DFT results

wurtzite zinc oxide, phosphorus substitutional on oxygen (P(O)), charge 0, spin 1/2, about C1 symmetry, nucleus: Zn with 3 O at 1.95 to 1.98 Å and 1 P at 2.29 Å, 2.29 Å from the atom with the most spin by DD-PBE0 on HSE06 geometries (remark: the isotropic part lacks core polarization) → a_iso(⁶⁷Zn) 9.00 MHz, ⁶⁷Zn dipolar hyperfine coupling T (A∥ = a_iso + 2T) 5.55 MHz